Calculated properties

| crystal | symmetry | theory | incompressibility [GPa] |
|---|---|---|---|
| Zr3Rh2IrIn3 | P-6 | LDA | 159 |
| Nb5C4N | No. 187 | r2SCAN | 313 |
| TlIn2P3S12 | No. 5 | r²SCAN+rVV10 | 26 |
| KInP | No. 12 | r²SCAN+rVV10 | 32 |